Computed values

formula; symmetry; case; functional; remark; result
Cr2 Fe1 Ga1; F4̄3m; -; PBEsol; doubtful; "N(E) within ~0.2 eV of EF 0.868 states/eV per atom; avg. Fermi velocity vF 1.926 10⁵ m/s; spin polarization around the Fermi energy -78.26 %; modulus of rigidity (Hill average) 89.65 GPa; Young's modulus (Voigt–Reuss–Hill average) 235.0 GPa; elastic stiffness coefficient c11 288.2 GPa"
Ca2 Mn1 S3; C2/m; at 2 GPa; HSE06; -; computed electronic band gap 2.67 eV
WMo5N3; P3m1; -; PBEsol; -; lowest optical-branch frequency at the BZ center (negative for an imaginary mode) 55.01 1/cm
Ba1 Cl6 Ni1; R3̄m; at 2 GPa; M06-SX; -; computed electronic band gap 1.39 eV